Computed values

At the RPBE level, the (110) surface of CsFe2S3 (Cmcm) (remark: relaxed again to a b axis 10% longer than its try's) shows an energy of oxygen adsorption with the revised Perdew–Burke–Ernzerhof (RPBE) functional of 1.605 eV.

At the RPBE level, a (11-20)-oriented trigonal Ti4MoCo surface (No. 156) shows an energy of oxygen adsorption with the revised Perdew–Burke–Ernzerhof (RPBE) functional of -3.00 eV, an E_ads of CO (RPBE) of -2.68 eV and a DFT-RPBE adsorption energy of atomic oxygen minus that of CO of -0.32 eV.

At the RPBE level, a (110)-oriented orthorhombic FeNi2 surface (No. 71) (slab: large) shows an energy of oxygen adsorption with the revised Perdew–Burke–Ernzerhof (RPBE) functional of 0.036 eV.

At the RPBE level, ZrW2 (Fd-3m) (remark: −2.80 eV and −2.49 eV on other faces) shows an energy of oxygen adsorption with the revised Perdew–Burke–Ernzerhof (RPBE) functional of -2.99 eV.